formula & system & theory & remark & frozen-host frequency of the lowest-lying of the three vibrational modes of the fluorine atom [cm^-1] & middle of the three vibrational frequencies of F (host atoms fixed) [cm^-1] & ν$_{max}$(F) (highest of 3 modes, fixed host) [cm^-1] \\
\hline
subsurface fluorine occupying an interstitial position in Si-terminated C54-type TiSi$_2$(111) & axes a < b < c, the most weakly bound atom of an adsorbed layer of 10.3 F atoms/nm² (7 per cell), with the others left on the surface, most stable site up to 2.15 Å deep & rev-vdW-DF2 & the clean surface is partly reconstructed; the layer reconstructs the surface, and other reconstructions may be lower & 236 & 290 & 403 \\